| Crystal | Method | Remark | Longest Si-Cl bond length in the adsorbate [Å] |
|---|---|---|---|
| SiCl2OCH(CH3)2 on a C54 TiSi2(131) surface terminated by both Si and Ti atoms (indexed with a < b < c) | rev-vdW-DF2 | some starts fell apart, so it may be short-lived | 2.42 |